Computed values

When 2H-WS₂ (space group P63/mmc) with Sb replacing 2.08% of the S atoms (7.7×10²⁰ cm⁻³) (bulk layered crystal, periodic array of neutral dopants, at the undoped r2SCAN+rVV10 lattice, no spin-orbit coupling) is calculated with LAK on r2SCAN+rVV10 geometries (remark: the same calculation in HSE06 missed its lab check), the optical effective mass along c (undoped host with as many holes in rigid bands) is 0.933 m_e and the optical effective mass perpendicular to c (undoped host with as many holes in rigid bands) is 0.716 m_e. When the protonolysis reaction NbCl₅(g) + CH₃CH₂OH(g) → Nb(CH₃CH₂O)Cl₄(g) + HCl(g) is calculated with transition-state theory with Eckart tunneling on ωB97M-V//ωB97X-D3(BJ) (remark: this method missed its lab check on rates; overstated, as the saddle lies below the reactants), the log10 of the reaction probability per collision (100 °C, high-pressure limit) is -4.2, the log10 of the reaction probability per collision (200 °C, high-pressure limit) is -4.5, the log10 of the reaction probability per collision (300 °C, high-pressure limit) is -4.6 and the log10 of the reaction probability per collision (400 °C, high-pressure limit) is -4.7. We ran TASK on substitutional Ga on the As site near the interface of HfO₂ on GaAs(110) (3.1 Å into the GaAs from interface 1, the upper (110) face of GaAs against HfO2, at a site bonded to 4 Ga) (remark: one site in one model; the same calculation in HSE06 missed its lab check) and found that its transition level above valence band of GaAs (0/-2) is 0.55 eV. We ran ωB97X-D3(BJ) on an intermediate of the gas-phase ligand exchange Cu(P(CH3)3)(acac) + Al(CH3)3 → Cu(P(CH3)3)(CH3) + Al(acac)(CH3)2 (singlet, with both the old and the new bonds, off the path; acac: acetylacetonate) and found that its Al-O distance (bond that the reaction forms) is 1.87 Å and its Al-O Mayer bond order (bond that the reaction forms) is 0.57. We ran r2SCAN+rVV10 on r2SCAN geometries on one impact of a neutral 25 eV Ar atom on bare Si(100), with buckled dimers (p(2×2)) (incident at 75° from the normal, on a line that passes 1.56 Å from Si at the top and 1.55 Å from Si 0.7 Å below the top, slab at 0 K, at the moment of the greatest force on the projectile) (remark: not checked against measurements; one trajectory, not a mean) and found that its potential energy (relative to the slab at rest and the projectile far away) is 2.87 eV. When S on a lattice site paired with a C self-interstitial in cubic diamond (C) (charge +2) is calculated with r2SCAN (remark: such values missed their lab check; one k-point can split like atoms by about 0.3 eV), the initial-state C 1s binding-energy shift from the perfect crystal (one atom 2.2 Å from the defect's centre) is 1.79 eV, the initial-state C 1s binding-energy shift from the perfect crystal (one atom 2.3 Å from the defect's centre, the lower in value of 2 sorts there) is 1.38 eV, the initial-state C 1s binding-energy shift from the perfect crystal (one atom 2.3 Å from the defect's centre, the higher in value of 2 sorts there) is 2.01 eV, the initial-state C 1s binding-energy shift from the perfect crystal (one atom 2.4 Å from the defect's centre) is 2.01 eV, the initial-state C 1s binding-energy shift from the perfect crystal (one atom 2.5 Å from the defect's centre, the lower in value of 2 sorts there) is 1.60 eV and the initial-state C 1s binding-energy shift from the perfect crystal (one atom 2.5 Å from the defect's centre, the higher in value of 2 sorts there) is 1.72 eV. When a Ga atom (bonded to 4 O; to 5 O without the defect; 2.47 Å from the defect) at an O vacancy with one H 2.6 Å away (charge -1; as H on metal; the missing O was bonded to 1 Ga and 2 Zn; the metals nearest to the vacant site are Zn at 1.4 Å, Zn at 1.5 Å, Zn at 1.8 Å, Ga at 2.5 Å and Zn at 2.9 Å) in amorphous ternary oxide containing gallium and zinc in a mole ratio of 1 to 5 is calculated with r2SCAN (remark: not checked against measurements; a learned potential made the glass; it may ionize in a larger cell; metals trap two of the electrons, and in HSE06 such forms are almost never as stable as charge +1; without the cell's charged background, about 0.2 eV higher per unit of positive charge; with the core hole its sign may differ), the initial-state Ga 1s binding-energy shift (relative to its element's mean in the defect-free film) is 0.55 eV and the initial-state Ga 1s binding-energy shift (relative to the same atom without the defect) is 0.47 eV. We ran r2SCAN+SOC on Au₂Ca (space group Imma) (remark: not checked against measurements) and found that its ballistic conductance per area (across the (001) plane) is 0.473 ×10¹⁵ S/m², its ballistic conductance per area (across the (100) plane) is 0.514 ×10¹⁵ S/m², its ballistic conductance per area (across the (010) plane) is 0.361 ×10¹⁵ S/m², its ballistic conductance per area (across the (110) plane) is 0.507 ×10¹⁵ S/m², its ballistic conductance per area (across the (101) plane) is 0.510 ×10¹⁵ S/m² and its ballistic conductance per area (across the (011) plane) is 0.421 ×10¹⁵ S/m². When near-interface Mg_Ga in an a-HfO₂/a-InGa₃Zn₂O₈ stack (0.5 Å into the amorphous InGa3Zn2O8 from interface 2, at a site bonded to 4 O, Fermi level at the VBM of amorphous InGa3Zn2O8, against hcp Mg and α-Ga) is calculated with HSE06 (remark: one site in one model; a hybrid's energy for a metal is a doubtful reference; not checked against measurements), the formation energy (charge +1) is -1.75 eV, the formation energy (charge 0) is 0.08 eV and the formation energy (charge -1) is 1.08 eV. We ran HSE06-D3(BJ)//r2SCAN+rVV10 on a neutral P atom on As's site in bare AlAs (001) slab with a c(4×4)β surface reconstruction (1.28 nm² cell) (remark: r2SCAN+rVV10 missed its lab check) and found that its segregation energy from the eighth atomic layer to the top atomic layer (negative if favourable) is 0.49 eV, its segregation energy from the eighth atomic layer to the second atomic layer (a fourfold site next to two anions) (negative if favourable) is 0.13 eV, its segregation energy from the eighth atomic layer to the second atomic layer (a threefold site next to one anion) (negative if favourable) is 0.25 eV, its segregation energy from the eighth atomic layer to the fourth atomic layer (negative if favourable) is -0.10 eV and its segregation energy from the eighth atomic layer to the sixth atomic layer (negative if favourable) is 0.01 eV. When an O atom (bonded to 2 In and 2 Ga; to 1 In and 2 Ga without the defect; 2.59 Å from the defect) at an O vacancy holding one H (charge -1; as H on metal; the missing O was bonded to 2 In and 1 Ga; nearest metals Ga at 1.5 Å, In at 2.0 Å, In at 2.6 Å, In at 3.2 Å and Ga at 3.2 Å) in amorphous In-Ga oxide (In:Ga = 2:1) is calculated with LAK on r2SCAN geometries (remark: such values missed their lab check; a learned potential made the glass; it may ionize in a larger cell; metals trap two of the electrons, and in HSE06 such forms are almost never as stable as charge +1), the quadrupole coupling C_Q of ¹⁷O is -2.19 MHz. When In-site Mg paired with antisite P on the In sublattice in zinc blende InP (space group F4̄3m) (charge -1, C1 symmetry, local vibrational mode: the 11th highest of 14 found about its light atoms, in a phonon gap) is calculated with r2SCAN (remark: its lab check passed, but had no case like this; further local modes may be missing), the isotope shift of the harmonic wavenumber (²⁶Mg in place of ²⁴Mg at the defect's Mg) is -0.6 cm-1. We ran r2SCAN on r2SCAN+rVV10 geometries on a C atom (in C2H5Zn; bonded to 2 H, C and Zn) of the adsorbed product of the step ZnEt2 → ZnEt* + Et* on pristine AlN(101̄0) (coverage 1.08 per nm²) (remark: the product may have lower forms) and found that its Bader charge of C (ground state) is -0.29 e, its Bader charge of C (with the core hole, counting its charge) is -1.13 e and its adsorbate's gain of Bader electrons with the core hole (which overstates the charge transfer) is 0.24. We ran HSE06 on r2SCAN geometries on an H atom (neighbours Ga at 1.55 Å (which has 4 O), In at 2.02 Å (6 O); nearest O at 2.23 and 2.39 Å) at interstitial H (charge -1; as H on metal; nearest metals Ga at 1.5 Å, In at 2.0 Å, In at 2.8 Å, Ga at 3.1 Å and In at 3.5 Å) in amorphous ternary oxide containing indium and gallium in a mole ratio of 1 to 1 (remark: such values missed their lab check, which had only other elements; a learned potential made the glass; usually not the lowest form at this charge) and found that its quadrupole coupling C_Q of ²H is 0.104 MHz and its field-gradient asymmetry η is 0.10. When ordered N-for-As substitution (1 per 8 As sites) in GaAs (space group F4̄3m) (neutral Ga8As7N cell of symmetry F-43m, in tension along [111], other stresses relaxed) is calculated with r2SCAN (remark: not checked against measurements; the structure may change to another form before the highest stress; earlier instabilities weren't tested; the guest probably rearranges at a first, lower peak), the ideal tensile strength (a later, higher peak of the true stress) is 10.7 GPa. We ran HSE06 ΔSCF on r2SCAN+rVV10 geometries on an F atom (in F5Mo; bonded to Mo; F-Mo 1.86 Å) of reacted MoF6 (split into F5Mo (on O and Y) and F (on Y)) on bare bixbyite Y2O3(111) (coverage 0.52 per nm²) (remark: its lab check passed, but had no case like this; other products may be lower; less sure, as electrons probably drifted into a level that the hole pulls down) and found that its core-level F 1s binding energy (from the vacuum level of the adsorbate-free surface, calibrated to one measured line) is 689.84 eV. When S-site H in rock salt PbS (with the pure elements as reservoirs) is calculated with rev-vdW-DF2 with HSE06 band edges (remark: not checked against measurements), the formation energy with Fermi level in mid gap is 2.32 eV and the most stable charge with Fermi level in mid gap is 1 e. We ran PBEsol on the band of the O-H stretch of hydrogen-bonded OH bonded to three Mg (the lower in wavenumber of 2 such; one mode per cell) at the reacting site after the step O-H* + Hf(NMe2)4 → O-Hf(NMe2)3* + HNMe2 on hydroxylated MgO(111) at a bridging-OH coverage of 13.1 per nm² (0.9 nm² cell) (remark: not checked against measurements; the product may have lower forms) and found that its infrared intensity (per cell, field normal to the surface) is 200 km/mol. We ran r2SCAN on an extra F atom in amorphous Ta50Si20N30 (in one cell, at the highest saddle of the easiest endless path, with nearby atoms Ta 2.02, Si 2.27, Ta 2.36, Ta 2.50 Å away) (remark: a learned potential made the glass) and found that its imaginary vibrational frequency of F in the fixed host (lowest of three modes) is 171 cm⁻¹, its vibrational frequency of F in the fixed host (middle of three modes) is 250 cm⁻¹ and its vibrational frequency of F in the fixed host (highest of three modes) is 453 cm⁻¹. We ran r2SCAN+rVV10 on zb-Al₀.₇₅Sc₀.₂₅N:Zn,Zr with Zn on 2.08% and Zr on 2.08% of cation sites (stress-free, one quasi-random Al34Sc12ZrZnN48 cell) and found that its effective coordination number of Al is 4.0, its mean bond length of Al is 1.907 Å, its effective coordination number of Sc is 4.0, its mean bond length of Sc is 2.067 Å, its effective coordination number of Zn is 4.0 and its mean bond length of Zn is 2.036 Å. When an O atom (neighbours Zn at 2.00 Å (which has 4 O), Zn at 2.06 Å (5 O), Zn at 2.06 Å (4 O), In at 2.14 Å (5 O); 3.92 Å from the defect) at an O vacancy holding one H (charge +1; as H on metal; the missing O was bonded to 1 In and 2 Zn; nearest metals Zn at 1.9 Å, Zn at 2.0 Å, In at 2.3 Å, Zn at 2.8 Å and Zn at 3.1 Å) in non-crystalline In–Ga–Zn oxide with [In]:[Ga]:[Zn] = 5:1:6 is calculated with LAK on r2SCAN geometries (remark: such values missed their lab check; a learned potential made the glass; includes a lasting rearrangement of the glass), the quadrupole coupling C_Q of ¹⁷O is 3.49 MHz and the field-gradient asymmetry η is 0.78. We ran PBE0-D3(BJ)/SMD//B3LYP-D4 with no outer waters and a literature proton hydration energy on [Cr(C₄H₅O₆)(H₂O)₄]²⁺(aq) ⇌ [Cr(C₄H₄O₆)(H₂O)₄]⁺(aq) + H⁺(aq) (ligand, in any protonation state: L-tartrate) (remark: the same calculation in ωB97M-V/SMD missed its lab check; the method's mean absolute error on like measurements is 4.1 log units) and found that its pKa at 25 °C is -7.0. When 2H-WS₂ (space group P63/mmc) with Cl replacing 1% of the S atoms (3.7×10²⁰ cm⁻³) (bulk layered crystal, periodic array of neutral dopants, at the undoped r2SCAN+rVV10 lattice, site symmetry m, no spin-orbit coupling) is calculated with r2SCAN on r2SCAN+rVV10 geometries (remark: not checked against measurements; another form is close in energy, and other methods may prefer it; one dopant per cell can't show mixed charge states), the number of free carriers per dopant in the host's bands is 0.00. We ran HSE06-D3(BJ)//r2SCAN+rVV10 on the ligand transfer F* + SiBr4 → Br* + SiFBr3, which hands Br to a top Hf atom (originally bonded to 5 F and 3 O) on fluorinated monoclinic HfO2(-111), with 18.3 F per nm² (1.31 nm² cell) (remark: r2SCAN+rVV10 missed its lab check on barriers; a higher saddle may lie on the way; a lower path may exist; the product has a lower form; the starting site has a lower form; the surface is metastable, as it has a lower form) and found that its overall barrier (largest rise from any state to a later one, desorption included) is 1.70 eV. We ran ωB97M(2) with measured sublimation enthalpies on the reaction 1/2 [Cu(Me-amd)]2(g) + 1/4 O2(g) → Cu(s) + 2/3 HMe-amd(g) + 1/3 CH3NC(CH3)NCO(g) + 1/6 H2O(g) (HMe-amd: N,N'-dimethylacetamidine, Me-amd: N,N'-dimethylacetamidinate) (remark: the same calculation in ωB97M-V missed its lab check) and found that its reaction enthalpy at 298 K is -0.90 eV. We ran LDA on 4-layer GaSe with AbbA BccB CaaC AccA stacking (sites lettered from the bottom, anions in capitals) (remark: not checked against measurements) and found that its lattice constant (fixed at the lone layer's) is 3.706 Å, its electrostatic potential step (vacuum above minus below) is -60.9 mV and its out-of-plane 2D polarization (positive upward) is -0.539 pC/m. We ran r2SCAN on r2SCAN+rVV10 geometries on a free-standing (-111) film of 6 cation layers cut from monoclinic (P21/c) Hf0.5Zr0.5O2 (Hf and Zr in alternate planes, with 2 H2O taken up on each face, doped with 2 Y for Hf and 1 O vacancy per 44 Å² cell, dopants in the middle layers) (remark: not checked against measurements) and found that its solution energy (taking up bixbyite Y2O3 and giving off monoclinic HfO2) is 0.724 eV per Y. When Sb-site Gd in orthorhombic Sb₂Se₃ (on the 4c site with 6 Se neighbours at a mean 2.95 Å) is calculated with HSE06, the distance from the Gd atom to its nearest neighbour, Se (charge +2) is 2.89 Å, the displacement of the Gd atom from the lattice site (charge +2) is 0.73 Å, the distance from the Gd atom to its nearest neighbour, Se (charge 0) is 2.91 Å, the displacement of the Gd atom from the lattice site (charge 0) is 0.44 Å, the distance from the Gd atom to its nearest neighbour, Se (charge -2) is 2.86 Å and the displacement of the Gd atom from the lattice site (charge -2) is 0.53 Å. We ran optB88-vdW//rev-vdW-DF2 on CHCHCHCC(ads) on Ir(100) (remark: the same calculation in rev-vdW-DF2 missed its lab check) and found that its formation energy (against CH4(g) and H2(g)) is 4.22 eV. When an isolated 1.14 nm thick (101̄0) slab of Al₃Cu₂ (space group P3̄m1) (10 atomic layers, both faces Al-terminated, 300 K, current along [1-210]) is calculated with r2SCAN (remark: not checked against measurements), the ballistic conductance per width (Fermi level shifted by -0.2 eV) is 10.1 G₀/nm, the ballistic conductance per width (Fermi level shifted by -0.1 eV) is 9.47 G₀/nm, the ballistic conductance per width (Fermi level shifted by +0.1 eV) is 8.92 G₀/nm and the ballistic conductance per width (Fermi level shifted by +0.2 eV) is 9.95 G₀/nm. We ran r2SCAN+rVV10 on the reaction Si-N + HCl → Si-Cl + H-N of one molecule with one Si-N bond in hydrogenated silicon-rich silicon nitride (SRN, a-SiN:H, H atomic fraction 13%) represented by Si₅₂N₅₆H₁₆ (at one 1.76 Å bond picked for a low transition state, with the attacked Si bonded to 3 N and 1 Si, and the leaving N to 3 Si at angles of 106° and 117° to the bond, in the product) (remark: the glass is a bond-switching model; the attacked bond doesn't fully break) and found that its Bader charge of the attacked Si is 2.46 e, its Bader charge of the leaving N is -2.02 e, its Bader charge of the molecule's Cl is -0.75 e and its Bader charge of the transferred H is 0.47 e. When the reaction Al(C2H5)(Cp)* → Al(C2H5)* + (Cp)* on Al/Cu-terminated η2-CuAl(001) (axes b < c < a) is calculated with RPBE//rev-vdW-DF2 (remark: this method puts whole depositions too far uphill), the reaction energy (each species adsorbed separately) is -0.63 eV.